Simulation summary

r2SCAN meta-GGA predicts that Hf replacing Pu in plutonium monoselenide (PuSe) (Fm$\bar{3}$m, cubic) (1/16 substitution) has a substitution energy E$_{sub}$ of 2.8 eV.
r2SCAN+rVV10 gives Ag replacing Cu (site 2 of 2) in Cu$_{3}$VS$_{2}$Te$_{2}$ (Cmm2, orthorhombic) (1/12 substitution) a substitution energy E$_{sub}$ of 0.5 eV.